DFT results

Crystal	System	Theory	Remark	Energetically favoured charge state with EF at the top of the Al0.25Ga0.75N valence band [e]	Stable charge state at the CBM of Al0.25Ga0.75N [e]
near-interface Ga dangling bond with three N back-bonds at SiO2 on both polar faces of Al0.25Ga0.75N	in Al0.25Ga0.75N, 0.5 Å from the metal-polar Al0.25Ga0.75N(0001)/SiO2 interface (no. 1)	TASK	one site in one model; shallow levels aren't counted	1	-1